Calculated properties

| Formula | Symmetry | System | Functional | Work function [eV] |
|---|---|---|---|---|
| Sr3Sn5 | Cmcm | (111) surface | DFT-r2SCAN | 2.93 |
| Ta3NbB(061) slab | Cmcm, No. 63 | - | r2SCAN+rVV10 | 4.55 |
| Y2N(01-12) slab | P-3m1, No. 164 | - | r2SCAN+rVV10 | 2.70 |
| Y2Ni2Sn(011) slab | Immm, No. 71 | non-spin-polarized | DFT-PBEsol | 3.05 |
| Ce2Ni3ZnSi4(112) slab | P-4m2, No. 115 | - | DFT-r2SCAN | 3.75 |
| Lu5SbTe5 | C2/m | (010) surface | DFT-r2SCAN | 3.31 |
| Sr4Pd5As3 | P-6m2 | (11-28) surface | DFT-r2SCAN | 3.64 |
| Hf2CuGe4 | Cmcm | (021) surface | DFT (LDA) | 4.74 |
| MnP-type platinum monogermanide(001) slab | - | - | DFT-r2SCAN | 4.76 |
| HfNbSn(001) slab | I4/mmm, No. 139 | - | r2SCAN+rVV10 | 3.82 |
| Mg2Ni2Sn(0001) slab | P-3m1, No. 164 | non-spin-polarized | r2SCAN+rVV10 | 3.32 |
| La12Ni6Zn | Im-3 | (110) surface, no spin | DFT-r2SCAN | 2.72 |